| compound | symmetry | theory | r2SCAN band gap without spin-orbit coupling [eV] |
|---|---|---|---|
| orthorhombic Rb(N2)(N3) | #59 | r²SCAN | 3.31 |
| triclinic C15H21NO2 | #2 | r²SCAN | 4.75 |
| monoclinic Ca3PbTi4O12 | #6 | r²SCAN | 2.18 |
| triclinic Ca2As2O7 | #2 | r²SCAN | 4.31 |
| Cs2BaSn2Se4 | C2/m | r²SCAN | 0.99 |
| monoclinic Na2S2O3 | #14 | r²SCAN | 4.84 |
| orthorhombic RbHClF | #46 | r²SCAN | 5.68 |
| Ga7S10 | R32 | r²SCAN | 2.69 |
| trigonal LiMgAlF6 | #150 | r²SCAN | 8.96 |
| monoclinic Sn4SiSe6 | #9 | r²SCAN | 1.28 |